BiOCl/phosphorene vdW heterojunction
functional: r2SCAN+rVV10 with HSE06 band edges
remark: this method failed a lab check: barrier for holes
Ev(phosphorene) - Ev(BiOCl): 2.78 eV

MoTeSe on MoTeS
functional: r2SCAN+rVV10 with HSE06 band edges
remark: this method failed a lab check: barrier for holes
Ev(MoTeS) - Ev(MoTeSe): -0.405 eV

MoSTe/BiOI vdW heterojunction
functional: r2SCAN+rVV10 with HSE06 band edges
remark: unreliable, as it has next to no gap; this method failed a lab check: barrier for holes
Ev(BiOI) - Ev(MoSTe): -1.82 eV

ScOBr/In2Se3-oct vdW heterojunction
functional: r2SCAN+rVV10 with HSE06 band edges
remark: this method failed a lab check: barrier for holes
Ev(In2Se3-oct) - Ev(ScOBr): 1.18 eV

Mg(OH)2/MoSTe vdW heterojunction
functional: r2SCAN+rVV10 with HSE06 band edges
remark: this method failed a lab check: barrier for holes
Ev(MoSTe) - Ev(Mg(OH)2): 0.962 eV

PbBi2Te4/ZrSe2 vdW heterojunction
functional: r2SCAN+rVV10 with HSE06 band edges
remark: this method failed a lab check: barrier for holes
Ev(ZrSe2) - Ev(PbBi2Te4): -0.336 eV

ZrNCl/InSe vdW heterojunction
functional: r2SCAN+rVV10 with HSE06 band edges
remark: this method failed a lab check: barrier for holes
Ev(InSe) - Ev(ZrNCl): 0.963 eV

PtSe2/ZrS2 vdW heterojunction
functional: r2SCAN+rVV10 with HSE06 band edges
remark: this method failed a lab check: barrier for holes
Ev(ZrS2) - Ev(PtSe2): -1.06 eV

InSe/PtTeSe vdW heterojunction
functional: r2SCAN+rVV10 with HSE06 band edges
remark: this method failed a lab check: barrier for holes
Ev(PtTeSe) - Ev(InSe): 0.850 eV

CaI2/WSi2N4 vdW heterojunction
functional: r2SCAN+rVV10 with HSE06 band edges
remark: this method failed a lab check: barrier for holes
Ev(WSi2N4) - Ev(CaI2): 1.41 eV

PtSTe/PtSSe vdW heterojunction
functional: r2SCAN+rVV10 with HSE06 band edges
remark: this method failed a lab check: barrier for holes
Ev(PtSSe) - Ev(PtSTe): -0.913 eV

Mo0.75W0.25Te2/PtSSe vdW heterojunction
functional: r2SCAN+rVV10 with HSE06 band edges
remark: this method failed a lab check: barrier for holes
Ev(PtSSe) - Ev(Mo0.75W0.25Te2): -0.986 eV